First-principles data

* the gas-phase reaction OsCp2 → OsCp + Cp: CCSD(T)//PBE0-D3(BJ) (remark: not checked against measurements) bond dissociation enthalpy at 298 K 644.7 kJ/mol
* amorphous InGaZnO<sub>4</sub> (a-InGaZnO<sub>4</sub>), O atom (bonded to 1 In, 2 Ga and 1 Zn; 3.89 Å from the defect) at interstitial H (charge -1; as a hydroxyl; nearest metals Zn at 2.4 Å, Zn at 2.4 Å, Zn at 2.5 Å, In at 2.7 Å and Ga at 2.8 Å): LAK on r2SCAN geometries (remark: such values missed their lab check; a learned potential made the glass; metals trap two of the electrons, and in HSE06 such forms are almost never as stable as charge +1; includes a lasting rearrangement of the glass) quadrupole coupling C_Q of ¹⁷O 3.17 MHz
* Al<sub>3</sub>Ti (I4/mmm), freestanding (112) thin film (t = 0.46 nm), D022 structure, 2 atomic layers, 300 K, current along [11-1]: r2SCAN (remark: not checked against measurements; magnetic here, unlike the bulk, perhaps spuriously; functionals differ widely on its moments) ballistic conductance per width 2.22 G₀/nm, ballistic conductance per cross-sectional area 0.377 ×10¹⁵ S/m², ratio to the bulk's ballistic conductance per area 0.731, ratio to the bulk's conductivity (at the same constant relaxation time) 0.588, share of the ballistic conductance in the better-conducting spin channel 50 %
* Al<sub>0.25</sub>Ga<sub>0.75</sub>N(0001) with adsorbed H, reaction Mg(C5H5)2(g) + H* → MgC5H5* + C5H6(g) (exchange with a surface group; the molecule's C atom bonds to the surface group's H atom, and the rest of the molecule stays on the surface) at a surface Ga atom, H on three top atoms in four, 1.04 nm² cell: ωB97M-V//r2SCAN+rVV10 (remark: not checked against measurements; a higher saddle may lie on the way; a lower path may exist; crowded by its periodic images; one random arrangement of the alloy; other bonds change too) activation barrier (from the start of the path) 1.35 eV, transition-state energy (relative to the separated reactants) 0.12 eV, reverse barrier (from the adsorbed products) 0.41 eV
* clean TiN(100), N atom (bonded to C and N, and to Ti of the surface) of intact adsorbed 1,2,4-triazole, coverage 0.86 per nm²: r2SCAN on r2SCAN+rVV10 geometries Bader charge of N (ground state) -0.81 e, Bader charge of N (with the core hole, counting its charge) -0.88 e, adsorbate's gain of Bader electrons with the core hole (which overstates the charge transfer) 0.93
* reaction Ru(cymene)(tmm)* + O* → Ru(cymene)* + CH2C(CH2)CH2O* on Ru(0001) precovered with 7.5 O per nm², 1.59 nm² cell, cymene: p-cymene, tmm: trimethylenemethane: optB88-vdW//rev-vdW-DF2 (remark: the same calculation in rev-vdW-DF2 missed its lab check on clean surfaces' barriers; the clean surface's value is doubtful; only an estimate, as no saddle converged; the clean surface's cell may differ in width) energy of the transition state less that on the clean surface, both relative to the gas 0.39 eV
* clean W(110) surface, MoCl5 adsorbed on a full inhibitor layer of acetylacetone (enol) (bound by Hacac → C5H7O2* + ½ H2; 2.7 per nm²), less one molecule per cell,, 1.48 nm² cell: transition-state theory on optB88-vdW//r2SCAN+rVV10 (remark: not checked against measurements; with estimated vibrations) Arrhenius activation energy of molecular desorption (400 °C) 6.01 eV, log10 of the rate constant of molecular desorption in s⁻¹ (250 °C) -39.2, log10 of the rate constant of molecular desorption in s⁻¹ (400 °C) -26.3, log10 of the rate constant of molecular desorption in s⁻¹ (550 °C) -18.1
* wurtzite AlN (10-10) slab model (space group P63mc, 6 cation layers, no substrate), at -2% biaxial strain, bare: r2SCAN+rVV10 (remark: not checked against measurements) mean bond length in cation layer 1 (counted from the surface, mean of both faces) 1.827 Å, mean bond length in cation layer 2 (counted from the surface, mean of both faces) 1.871 Å, mean bond length in cation layer 3 (counted from the surface, mean of both faces) 1.871 Å
* hydroxylated (-111) surface of monoclinic ZrO<sub>2</sub>, with 4.5 bridging OH groups per nm², reaction C3H9OSi* + H2 → C3H10OSi + H* at a full inhibitor layer of (dimethylamino)trimethylsilane (bound by SiMe3(NMe2) + H* → SiC3H9* + C2H7N; 3.0 per nm²), 1.33 nm² cell, gas at 10 Pa: transition-state theory on ωB97M-V//r2SCAN+rVV10 (remark: r2SCAN+rVV10 missed its lab check on layers' densities and losses) Arrhenius activation energy of desorption of the gaseous product (250 °C) 1.04 eV, log10 of the rate constant of desorption of the gaseous product in s⁻¹ (250 °C) 8.0
* cleavage of hydrogen from surface-bound Si<sub>2</sub>H<sub>6</sub>, with SiH<sub>3</sub>SiH<sub>2</sub> and H both staying adsorbed, on NiSi<sub>2</sub>(111) terminated by silicon: harmonic transition-state theory on r2SCAN+rVV10//rev-vdW-DF2 (remark: the same calculation in rev-vdW-DF2 missed its lab check on barriers) log10 of the forward rate constant in s⁻¹ (200 °C) 6.8, log10 of the forward rate constant in s⁻¹ (300 °C) 7.7, log10 of the forward rate constant in s⁻¹ (400 °C) 8.4, log10 of the backward rate constant in s⁻¹ (300 °C, per site at unit coverages) -0.3, log10 of the reaction probability per collision from the gas (300 °C) -4.7
* amorphous Al<sub>2</sub>O<sub>3</sub> surface with an OH density of 7.2 nm⁻², reaction O-[C3H9Si]* + MoF6 → O-MoF5* + [C3H9Si]F at a full inhibitor layer of (dimethylamino)trimethylsilane (bound by SiMe3(NMe2) + H* → SiC3H9* + C2H7N; 2.7 per nm²), 1.11 nm² cell, gas at 10 Pa: transition-state theory on r2SCAN+rVV10 (remark: not checked against measurements; one patch of a glass that a learned potential made; the slab has a lower form; with estimated vibrations) log10 of the net rate per site in s⁻¹, ignoring competing reactions (250 °C) -5.4, log10 of the net rate per site in s⁻¹, ignoring competing reactions (400 °C) -4.5, log10 of the net rate per site in s⁻¹, ignoring competing reactions (550 °C) -3.8
* methylated amorphous SiO<sub>2</sub> with 2.8 × 10¹⁴ Si-CH<sub>3</sub>/cm² and 1.4 × 10¹⁴ OH/cm² (SiOCH model), reaction PH2(tBu) → C4H10P* + H* (by P-H scission, with the H going to the surface's O, opening one of the surface's Si-O bonds; PH2(tBu) = (tert-butyl)phosphine), 1.45 nm² cell: HSE06-D3(BJ)//r2SCAN+rVV10 (remark: r2SCAN+rVV10 missed its lab check on barriers; one patch of a glass that a learned potential made; the slab may have a lower form) activation barrier (from the adsorbed state) 3.01 eV, transition-state energy (relative to the separated reactants) 2.24 eV